Relaxed structures from a DFT study of a free-standing (011) film of 8 cation layers cut from polar orthorhombic (Pca21) Hf0.5Zr0.5O2; polar axis c, Hf and Zr in alternate planes, with 3 × (O added as a peroxide) on each face per 37 Å² cell

They can include metastable forms, forms that only their symmetry keeps from distorting, and reference structures, such as a clean host or a free molecule. Many lattices were held, and may come from another functional. Learned potentials proposed many of the starting structures, and made any amorphous part.

A film (8 Hf, 38 O and 8 Zr atoms), relaxed in r2SCAN+rVV10:
54
Lattice="5.2481 0 0 0.0182 7.1418 0 0 0 29.2" pbc="T T F"
O 4.266 0.942 7.007
O 1.564 2.5 7.196
O 3.774 5.718 7.781
O 1.554 1.473 8.242
O 4.184 1.764 8.22
Hf 0.078 6.996 8.373
O 1.136 5.26 8.489
Zr 0.394 3.361 8.594
O 3.841 4.529 8.643
Hf 2.909 1.625 10.017
O 4.144 6.954 10.028
O 1.448 0.098 10.141
Zr 2.56 5.428 10.074
O 1.815 3.37 10.237
O 4.575 2.793 10.332
O 3.838 5.082 11.744
O 1.246 5.34 11.836
Zr 5.186 7.032 11.948
O 3.341 1.118 11.99
Hf 0.148 3.57 12.04
O 0.77 1.632 12.386
O 4.096 3.332 13.587
Hf 2.801 5.223 13.613
O 1.481 3.613 13.715
Zr 2.477 1.728 13.77
O 4.501 6.484 13.793
O 1.794 6.907 14.056
O 3.767 1.485 15.393
O 1.142 1.787 15.527
Zr 5.083 3.419 15.516
O 3.345 4.758 15.533
Hf 0.143 7.08 15.622
O 0.749 5.122 15.933
O 1.577 7.09 17.165
Hf 2.726 1.616 17.257
Zr 2.488 5.267 17.328
O 4.173 6.873 17.261
O 4.344 3.023 17.384
O 1.726 3.33 17.722
O 3.709 5.075 19.092
O 1.077 5.364 19.068
O 3.186 1.1 19.155
Hf 0.072 3.53 19.172
Zr 4.914 6.978 19.334
O 0.6 1.574 19.381
O 3.777 3.317 20.664
Hf 2.497 5.047 20.779
Zr 2.191 1.576 20.939
O 1.235 3.494 20.92
O 1.084 6.689 21.041
O 3.662 6.919 21.067
O 3.747 2.526 21.899
O 3.748 5.885 22.108
O 1.08 0.449 22.193

A film (8 Hf, 38 O and 8 Zr atoms), relaxed in r2SCAN+rVV10:
54
Lattice="5.2481 0 0 0.0182 7.1418 0 0 0 29.2" pbc="T T F"
O 4.273 0.936 6.998
O 1.571 2.494 7.187
O 3.785 5.709 7.768
O 1.561 1.467 8.235
O 4.191 1.757 8.212
Hf 0.084 6.989 8.363
O 1.145 5.254 8.481
Zr 0.401 3.355 8.584
O 3.85 4.523 8.637
Hf 2.917 1.619 10.009
O 4.15 6.948 10.018
O 1.454 0.093 10.134
Zr 2.566 5.422 10.068
O 1.821 3.363 10.229
O 4.584 2.785 10.323
O 3.847 5.076 11.736
O 1.255 5.335 11.827
Zr 5.193 7.027 11.938
O 3.35 1.11 11.984
Hf 0.159 3.565 12.029
O 0.779 1.626 12.382
O 4.102 3.326 13.576
Hf 2.815 5.218 13.613
O 1.488 3.609 13.707
Zr 2.487 1.724 13.765
O 4.523 6.465 13.785
O 1.811 6.902 14.052
O 3.791 1.468 15.379
O 1.161 1.789 15.527
Zr 5.095 3.419 15.495
O 3.36 4.754 15.531
Hf 0.17 7.065 15.616
O 0.773 5.104 15.939
O 1.62 7.078 17.13
Hf 2.753 1.608 17.241
O 4.213 6.854 17.264
O 4.352 3.028 17.37
Zr 2.53 5.267 17.354
O 1.751 3.321 17.741
O 3.195 1.069 19.126
Hf 0.114 3.561 19.13
O 3.755 5.087 19.145
O 1.12 5.374 19.054
Zr 4.936 6.958 19.35
O 0.63 1.57 19.389
O 3.701 3.1 20.591
Zr 2.164 1.609 20.884
O 1.14 3.511 20.888
Hf 2.576 4.964 20.887
O 1.165 6.683 21.041
O 3.714 6.991 21.09
O 3.373 3.208 22.027
O 3.853 5.932 22.097
O 1.161 0.444 22.202

A film (8 Hf, 38 O and 8 Zr atoms), relaxed in r2SCAN+rVV10:
54
Lattice="5.2481 0 0 0.0182 7.1418 0 0 0 29.2" pbc="T T F"
O 4.254 0.935 7.003
O 1.552 2.493 7.195
O 3.765 5.708 7.772
O 1.541 1.465 8.24
O 4.171 1.755 8.217
Hf 0.064 6.987 8.369
O 1.124 5.252 8.488
Zr 0.38 3.353 8.591
O 3.829 4.522 8.639
Hf 2.897 1.617 10.014
O 4.13 6.945 10.024
O 1.435 0.09 10.139
Zr 2.547 5.419 10.072
O 1.801 3.361 10.234
O 4.562 2.785 10.33
O 3.826 5.073 11.742
O 1.234 5.331 11.834
Zr 5.175 7.024 11.945
O 3.328 1.11 11.987
Hf 0.137 3.561 12.039
O 0.758 1.624 12.384
O 4.085 3.324 13.587
Hf 2.789 5.215 13.612
O 1.471 3.604 13.712
Zr 2.466 1.719 13.768
O 4.49 6.476 13.79
O 1.783 6.898 14.055
O 3.755 1.476 15.393
O 1.13 1.779 15.526
Zr 5.07 3.41 15.517
O 3.333 4.752 15.532
Hf 0.13 7.071 15.622
O 0.737 5.112 15.932
O 1.568 7.08 17.159
Hf 2.712 1.608 17.257
Zr 2.475 5.257 17.327
O 4.163 6.867 17.263
O 4.327 3.017 17.384
O 1.709 3.321 17.723
O 3.691 5.068 19.094
O 1.06 5.358 19.068
O 3.164 1.091 19.157
Hf 0.054 3.523 19.172
Zr 4.891 6.97 19.34
O 0.578 1.565 19.383
O 3.756 3.309 20.663
Hf 2.475 5.038 20.779
Zr 2.166 1.567 20.942
O 1.213 3.486 20.922
O 1.06 6.679 21.045
O 3.636 6.91 21.072
O 3.725 2.517 21.896
O 3.721 5.877 22.113
O 1.057 0.44 22.197
